Computed values

Within DFT (r2SCAN), TiCrMnIr (F-43m) is found to have a logarithmic volume derivative of the magnetic moment of 1.01 and a B of 167 GPa.
Within DFT (r2SCAN), Y2FeRuSi2 (P-4m2) is found to have a net magnetization of 0.05 μ_B/atom.
Within DFT (r2SCAN), LaMgPtZn2 (Imm2) is found to have an average Bader volume per La atom of 22.4 Å^3, an average Bader volume per Mg atom of 6.8 Å^3, an average Bader volume per Pt atom of 29.5 Å^3 and an average Bader volume per Zn atom of 21.9 Å^3.
Within r²SCAN+rVV10, K3ThCl7 (Cm) is found to have a K 3p PDOS per atom integrated over occupied states of 6.0, a normalized first moment of the occupied K 3p projected density of states about the VBM of -11.27 eV, a Th 6d PDOS per atom integrated over occupied states of 2.0, a Th 5f PDOS per atom integrated over occupied states of 0.6, a normalized first moment of the occupied Th 5f projected density of states about the VBM of -1.11 eV and a Cl 3p PDOS per atom integrated over occupied states of 5.6.
Nb2V4Si3C3 (C2/c) was studied in DFT (r2SCAN), where its bare Drude plasma energy equals 3.16 eV, its lowest bare plasma energy over all polarisations equals 2.28 eV, its lowest bulk plasmon energy equals 21.90 eV, its solar absorptance at zero transmittance equals 44 %, its VLT (10 nm film) equals 26 % and its spectral width of the hyperbolic regime equals 0.00 eV.
Within r²SCAN+U+rVV10 shifted to the HSE06 gap, Ni2CoCl6 (C2/m) is found to have a n∞ of 1.91, an electronic part of the relative permittivity (εel) of 3.65, a refractive index at 589 nm of 1.95, a zero-frequency electronic birefringence Δn(0) of 0.069, a birefringence Δn at 589 nm of 0.076 and an Abbe's number of 31.
Within DFT (r2SCAN), Ba2Cu4USe6 (P21/c) is found to have an energy separation between the spin-up and spin-down valence band maxima of 0.34 eV and a CBM offset between the two spin channels of 0.56 eV.
Ca2Sc3Sn4 (P21/c) was studied in DFT (r2SCAN), where its electronic density of states at the Fermi level N(EF) equals 0.27 per eV per atom.
Ba2AlRuO6 (R-3m) was studied in DFT (r2SCAN), where its volume per atom equals 13.1 A^3/atom.
Within DFT (r2SCAN), Mn2TiAl (P4/mmm) is found to have an Im ε_inter at ħω = 0.5 eV of 21, an Im ε_inter at ħω = 0.75 eV of 25, an Im ε_inter at ħω = 1 eV of 31, an Im ε_inter at ħω = 1.25 eV of 31, an Im ε_inter at ħω = 1.5 eV of 26 and an Im ε_inter at ħω = 2 eV of 18.
Within r²SCAN+rVV10, NaCmSe2 (R-3m) is found to have a computed Eg of 2.18 eV.
In2AlCrS6 (C2/c) was studied in DFT (r2SCAN), where its separation of the two highest valence bands in the VBM spin channel equals 0.00 eV.
Within r²SCAN+SOC, Tl3SrZn2F9 (P-3m1) is found to have an electronic band gap at the r2SCAN+SOC level of 4.24 eV.
NdAuSn (P63/mmc) was studied in DFT (r2SCAN), where its position of the reflectivity dip equals 440 nm and its reflectance R(λ_dip) equals 37 %.
Ba2Ni2Ge2N (C2/m) was studied in DFT (r2SCAN), where its computed Eg equals 0.00 eV.
Within r²SCAN+U, MgCrO3 (P-1) is found to have an electron effective mass along a direction 4° from [1−1−1] of 2.0 m_0, an electron effective mass along a direction 23° from [110] of 8.3 m_0 and an electron effective mass along a direction 19° from [101] of 13 m_0.